DFT results

r²SCAN + dilute-defect thermodynamics run on HfAl (space group Cmcm), Hf on Al's site (remark: not checked against measurements) finished: E_f,eff (low T, stoichiometric composition) = 1.33 eV
r²SCAN+rVV10 run on freestanding (001)-oriented HfO2 thin film 8 cation layers thick, cut from the ferroelectric orthorhombic Pca2_1 phase, c as polar axis, positive polar surface functionalized with OH⁻ and negative one with H⁺, areal density 1 per 26 Å² each (remark: not checked against measurements) finished: film-center polar displacement along the bulk polar direction divided by the bulk polar displacement = 109 %, magnitude of the cation off-centring relative to the anions, parallel to the surface, at the centre of the film = 0.004 Å, polar displacement of cations relative to anions at the film center, toward the positive surface = 0.313 Å
rev-vdW-DF2 run on Rh(acac)3 adsorbed on Rh(111) precovered with 0.6 acac per nm², 1.57 nm² cell, acac: acetylacetonate finished: adsorbate net charge from Bader charge analysis = -0.78 e, work function shift upon adsorption = -1.19 eV, highest adsorbate normal-mode frequency (harmonic approximation) = 3110 cm^-1
rev-vdW-DF2 run on Al/Ir-terminated IrAl(110) with N in a subsurface interstitial position, N coverage of 2.0 atoms/nm², most favorable site at most 2.15 Å beneath the surface finished: h_N above the clean-surface top atomic plane = -0.99 Å, nearest N–Al separation = 1.87 Å, nearest N–Ir separation = 2.16 Å, Bader net atomic charge Q(N) = -1.56 e